First-principles data

Zr2NiGa8 [P4/mmm] by r2SCAN -> Ni–Ga nearest-neighbor distance 2.43 Å, smallest gallium–gallium separation d_min 2.60 Å, Zr–Ga nearest-neighbor distance 2.85 Å